Computed values

Task: estimate the r2SCAN result for Sr6MgAg [I4/mmm].
Answer: elastic stiffness constant C11 24.7 GPa, elastic stiffness constant C12 10.9 GPa, elastic stiffness constant C13 11.2 GPa, elastic stiffness constant C33 25.9 GPa, elastic stiffness constant C44 11.1 GPa and elastic stiffness constant C66 12.7 GPa

Q: What does r2SCAN give for ZnS [P3m1]?
A: The elastic stiffness constant C11 is 129 GPa, the elastic stiffness constant C12 is 59.7 GPa, the elastic stiffness constant C13 is 45.1 GPa, the elastic stiffness constant C33 is 148 GPa, the elastic stiffness constant C44 is 30.5 GPa and the elastic stiffness constant C14 is 0.0 GPa.

Q: What does r2SCAN give for ZnTa2(P2O7)3 [P21/c]?
A: The elastic stiffness constant C46 is 4.4 GPa.

Q: What does r2SCAN give for Ni2CrSe4 [Imma]?
A: The elastic stiffness constant C44 is 34.7 GPa, the elastic stiffness constant C55 is 32.5 GPa and the elastic stiffness constant C66 is 27.3 GPa.

Task: estimate the r2SCAN result for Ni3Rh4Ge [I4/mmm].
Answer: elastic stiffness constant C11 347 GPa, elastic stiffness constant C12 129 GPa, elastic stiffness constant C13 190 GPa, elastic stiffness constant C33 285 GPa, elastic stiffness constant C44 129 GPa and elastic stiffness constant C66 41.8 GPa

Q: What does r2SCAN give for MnRh6Ga5 [Cmmm]?
A: The elastic stiffness constant C44 is 98.4 GPa, the elastic stiffness constant C55 is 99.3 GPa and the elastic stiffness constant C66 is 79.4 GPa.

Q: What does r²SCAN+rVV10 give for MgMnTe4 [P21/c]?
A: The elastic stiffness constant C11 is 79.9 GPa, the elastic stiffness constant C12 is 27.5 GPa, the elastic stiffness constant C13 is 27.1 GPa, the elastic stiffness constant C22 is 80.8 GPa, the elastic stiffness constant C23 is 26.7 GPa and the elastic stiffness constant C33 is 80.5 GPa.

Q: What does r2SCAN give for Pd5Sb [Cmmm]?
A: The elastic stiffness constant C44 is 76.7 GPa, the elastic stiffness constant C55 is 40.8 GPa and the elastic stiffness constant C66 is 67.7 GPa.